DFT results

According to DFT (r2SCAN), KCdSbCl6 (space group P312) (-2% (0001) biaxial strain) has a total energy per atom referenced to zero strain of 2.572 meV per atom and a direction-averaged in-plane stress σip (positive for tension) of -0.656 GPa. At the GLLB-SC level, MgNaAgSnS4 (space group I-4) (under uniaxial strain of +0.8% in the [001] direction) shows a calculated Eg^dir of 3.123 eV. At the DFT (r2SCAN) level, Ni5GeAs (space group P4/mmm) shows a DOS within ~0.2 eV of EF of 0.579 states/eV per atom. At the DFT (PBEsol) level, Cd2SeTe (space group R3m) (remark: doubtful: the gap is so narrow that the bands may be crossed or inverted) shows a calculated Eg^dir of 0.116 eV. At the hybrid DFT (HSE06) level, SrMoIr (space group P4/nmm) shows a lowest ω_opt(Γ) (< 0 if imaginary) of 84.46 cm-1. According to DFT (PBEsol), Mg3W2N6 (space group I4/mmm) has a DOS within ~0.4 eV of EF of 0.077 states/eV per atom. According to SevenNet-l3i5 (machine-learned potential), YAuAl2 (space group Cmcm) has a polycrystalline shear modulus in the Voigt-Reuss-Hill approximation of 30.72 GPa, a VRH-averaged elastic modulus E of 83.21 GPa, an isotropic Poisson ratio (VRH) of 0.354, a longitudinal sound velocity vl (polycrystalline) of 4.357 km s⁻¹, a transverse acoustic velocity vT in polycrystalline form of 2.071 km s⁻¹ and a θD from elastic constants of 256.8 K. At the DFT (PBEsol) level, Mg2Pb2SeTe3 (space group P-4m2) (remark: without LO-TO splitting) shows a highest optical phonon frequency at Γ of 258 cm-1.